DFT results

We ran mTASK on a neutral Mg vacancy in Mg3Zn4O7 (space group R3) (28-atom cell) and found that its net spin magnetic moment per cell is 2 μ_B and its maximum local spin moment is 0.330 μ_B. When Ni8Cu intermetallic (space group I4/mmm, no. 139) is calculated with MEAM (force field), the cell volume per atom is 11 Å^3/atom. We ran HSE06 on substitutional Ge on the P site (Ge_{P}) in GaAl3PAs3 (space group P3m1, no. 156) (1 in 4) and found that its substitutional energy is 2.6 eV. We ran PET-OMAD-S (machine-learned potential) on B substituting for C (next to 3 Nb and 2 Ta) in TaNbC2 (space group P-6m2) (1 in 16) and found that its substitutional energy is 0.7 eV. We ran r2SCAN on MgSc2SnSi (space group Pmc21) and found that its cell volume per atom is 21 Å^3/atom. When scandium indium zinc selenide (ScInZnSe3) (space group Cmcm, no. 63) is calculated with PET-OMat-S (machine-learned potential), the heat of formation is -1.0 eV per atom. We ran HSE06 on Nb substituting for Hf (site 1 of 2) in Hf4C2SbAs (space group P-6m2) (1 in 16) and found that its substitutional energy is 0.5 eV. We ran PBEsol on BeCu2SiSe4 (space group Amm2) and found that its DOS within ~0.4 eV of EF is 0.183 states/eV per atom. We ran PBEsol on substitutional Sb on the Zn site (Sb_{Zn}) (next to 4 Te) in ordered ZnS0.2Te0.8 (space group Cm, no. 8) (1 in 25) and found that its computed E_LUMO − E_HOMO is 0.074 eV. We ran r2SCAN+rVV10 on Mn substituting for Pt in PtN2 (space group Pa-3) (1 in 16) and found that its computed widest gap in the density of states around EF is 0.983 eV and its computed E_LUMO − E_HOMO is 0.983 eV. When substitutional Sb on the P site (Sb_{P}) (site 1 of 3) in AlB4P3As2 (space group R3m, no. 160) (1 in 12) is calculated with r2SCAN+D3(BJ), the substitutional energy is 1.7 eV. We ran r2SCAN on Sb substituting for Bi in CoBiAsO5 (space group P-1) (1 in 4) and found that its net spin magnetic moment per cell is 12 μ_B and its maximum local spin moment is 2.631 μ_B. We ran SCAN+rVV10 on the (100) surface of AgGaO2 (space group Pna21) (8.2 Å film) and found that its electron affinity (EA) is 5.2 eV. When a (001)-oriented surface of sodium holmium chloride (Na3HoCl6) (space group P2_1/c, no. 14) (5.0 Å film) is calculated with PBEsol, the electron affinity (EA) is 5.3 eV. We ran HSE06 on manganese lithium cobalt silicide (Mn4LiCo7Si4) (space group Fd-3m, no. 227) (far pair) and found that its DOS within ~0.4 eV of EF is 0.242 states/eV per atom, its spin polarization near the Fermi level is 21.68 %, its net spin magnetic moment per cell is 42.21 μ_B and its maximum local spin moment is 3.636 μ_B. We ran HSE06 on Cd3Zn2Te3Se2 (space group Cm, no. 8) and found that its average distance between Se and its 4 nearest neighbours is 2.584 angstrom and its average distance between Te and its 4 nearest neighbours is 2.775 angstrom.